Calculated properties

Compound  Space group  Functional  Remark  E − E(P213) [meV per atom]
InPd  R-3m, no. 166  AM05  doubtful: it includes the strain energy of another functional's geometry  148.0
CoSi  C2/m, no. 12  AM05  doubtful: it includes the strain energy of another functional's geometry  96.32